Simulation summary

We ran PBE0-D3(BJ)//ωB97X-D3(BJ) on gas-phase HfCl₄(NH₃) fragmenting into HfCl₃(NH₃) and atomic chlorine (remark: not checked against measurements) and found that its bond dissociation energy (BDE) at 0 K is 5.12 eV. When the gas-phase dissociation MoO2Et → Mo(O)Et + O is calculated with B2GP-PLYP-D3(BJ)//ωB97X-D3(BJ) (remark: not checked against measurements), the bond dissociation energy (BDE) at 0 K is 7.04 eV. When the gas-phase dissociation MoCp(CO)2(NO) → Mo(CO)2(NO) + Cp is calculated with ωB97M-V//ωB97X-D3(BJ) (remark: not checked against measurements; the double hybrid and the other functionals disagree), the bond dissociation energy (BDE) at 0 K is 5.12 eV. When the gas-phase dissociation Si(vinyl)F2 → Si(vinyl)F + F is calculated with B2GP-PLYP-D3(BJ)//ωB97X-D3(BJ) (remark: not checked against measurements), the bond dissociation energy (BDE) at 0 K is 5.05 eV. We ran PBE0-D3(BJ)//ωB97X-D3(BJ) on the gas-phase dissociation SiMe(NEt2) → SiMe + NEt2 (remark: not checked against measurements) and found that its bond dissociation energy (BDE) at 0 K is 3.82 eV. When the gas-phase dissociation BMe3(NH3) → BMe2(NH3) + CH3 is calculated with CCSD(T)//ωB97X-D3(BJ) (remark: not checked against measurements), the bond dissociation energy (BDE) at 0 K is 4.15 eV. When the gas-phase dissociation GaH3(thf) → GaH2(thf) + H (thf: tetrahydrofuran) is calculated with PBE0-D3(BJ)//ωB97X-D3(BJ) (remark: not checked against measurements), the bond dissociation energy (BDE) at 0 K is 3.39 eV. We ran B2GP-PLYP-D3(BJ)//ωB97X-D3(BJ) on bond scission in a free Pt(C₂H₄)(CO)₃ molecule to form Pt(CO)₃ and C₂H₄ (remark: not checked against measurements) and found that its bond dissociation energy (BDE) at 0 K is 0.45 eV. We ran B2GP-PLYP-D3(BJ)//ωB97X-D3(BJ) on the gas-phase dissociation iPrCpH → iPrCp + H (parent molecule: 1-isopropylcyclopentadiene) (remark: not checked against measurements) and found that its bond dissociation energy (BDE) at 0 K is 3.36 eV. When the C₂HF + H dissociation channel of the isolated CHF=CH molecule (parent molecule: 2-fluorovinyl radical) is calculated with ωB97M-V//ωB97X-D3(BJ) (remark: not checked against measurements), the bond dissociation energy (BDE) at 0 K is 2.05 eV. We ran r2SCAN-D4//ωB97X-D3(BJ) on the gas-phase dissociation InCl3(OH2) → InCl3 + H2O (remark: not checked against measurements) and found that its bond dissociation energy (BDE) at 0 K is 0.83 eV. When the gas-phase dissociation Rh(MeCp)(C4H6) → Rh(MeCp) + 1,3-C4H6 (ligand: butadiene) is calculated with ωB97M-V//ωB97X-D3(BJ) (remark: not checked against measurements), the bond dissociation energy (BDE) at 0 K is 3.13 eV. When the gas-phase dissociation ZrF4(NHMe2) → ZrF4 + HNMe2 is calculated with r2SCAN-D4//ωB97X-D3(BJ) (remark: not checked against measurements), the bond dissociation energy (BDE) at 0 K is 1.11 eV. When the gas-phase dissociation InMe2(dmae) → InMe(dmae) + CH3 (dmae: 2-dimethylaminoethoxo) is calculated with B2GP-PLYP-D3(BJ)//ωB97X-D3(BJ) (remark: not checked against measurements), the bond dissociation energy (BDE) at 0 K is 2.71 eV. When the gas-phase dissociation RhBr2 → RhBr + Br is calculated with ωB97M-V//ωB97X-D3(BJ) (remark: not checked against measurements), the bond dissociation energy (BDE) at 0 K is 2.38 eV. We ran ωB97M-V//ωB97X-D3(BJ) on the gas-phase dissociation Nb(NtBu)(NEt2)2 → Nb(NtBu)(NEt2) + NEt2 (remark: not checked against measurements; a ground state's spin is unsure) and found that its bond dissociation energy (BDE) at 0 K is 3.95 eV.